Calculated properties

Q: What does r2SCAN meta-GGA give for Fe substituting for Co (9-fold site) in Co5Sn7 in I4mm (1 in 15)?
A: The DOS within ~0.4 eV of EF is 0.606 states/eV per atom.

Task: estimate the r2SCAN meta-GGA result for a neutral In vacancy in Zr8In2C3N3 in P-3m1, no. 164 (48 atoms/cell).
Answer: DOS within ~0.4 eV of EF 0.332 states/eV per atom

Task: estimate the HSE06 hybrid DFT result for a neutral Pt vacancy (site 2 of 3) in Y2Pt4CuGe3 in P-4m2, no. 115 (30 atoms/cell).
Answer: DOS within ~0.4 eV of EF 0.403 states/eV per atom

Q: What does r2SCAN meta-GGA give for Ni3Fe2Cu3 in Cmmm, no. 65?
A: The DOS within ~0.4 eV of EF is 0.708 states/eV per atom, the spin polarization P close to the Fermi level is -59.58 %, the GH is 67.16 GPa, the modulus of elasticity (Hill average) is 179.5 GPa, the highest Γ-point phonon frequency of the simulation cell is 282.8 cm⁻¹ and the maximum spin magnetic moment on a single atom is 3.164 μB.